Task: estimate the r2SCAN with independent particles and HSE06's gap result for the zinc beryllium oxide ZnBe₄O₅ (P2₁) (gap: HSE06, wavelength: 589, thickness: 500).
Answer: electronic permittivity by independent particles 3.00

Task: estimate the HSE06 result for hexagonal InFeO₃ (P6₃/mmc).
Answer: largest atomic moment 3.88 μB, magnetisation 0.00 T and lead of parallel spins over the best other order -180 meV per magnetic atom

Task: estimate the r2SCAN result for the thallium silver cadmium sulfide TlAgCdS₂ (I4̄m2).
Answer: formation energy -0.41 eV/atom

Task: estimate the r2SCAN+U result for the lanthanum nickel vanadium oxide La₂NiVO₆ (P2₁/c).
Answer: density 6.70 g/cm³

Task: estimate the r2SCAN+rVV10 result for ZrPa₂O₅S₂ (P3m1).
Answer: volume 16.6 Å³/atom

Task: estimate the PBE result for RbAg3Se2 (C2/m).
Answer: net magnetic moment 0.00 μB/atom

In experiments on Na2C2O4 (P21/c), the formation enthalpy is -1318 kJ/mol, or -1.7075 eV/atom (298 K).
Task: estimate the HSE06 result for Na₂C₂O₄ (P2₁/c).
Answer: formation energy -1.58 eV/atom

Task: estimate the r2SCAN+rVV10 result for scheelite-type ZrGeO₄.
Answer: calculated band gap 4.62 eV